uncovered TiC(100) compared with amorphous SiO$_2$ having an OH density of 4.1 nm⁻², initial uptake of tetrakis(ethylmethylamido)hafnium with no inhibitor, 10 Pa precursor partial pressure by transition-state theory on optB88-vdW//r²SCAN+rVV10 (no better than guessing on published processes) (remark: r2SCAN+rVV10 missed its lab check on sticking probabilities; first steps on ideal surfaces, not a film's selectivity; one patch of a glass that a learned potential made; the slab has a lower form; this approach missed its lab check on selectivity; uptake on SiO2 may be too high; uptake on TiC(100) may be too high) => log₁₀ of the uptake selectivity ratio, TiC(100) over SiO$_2$, at 150 °C 0.0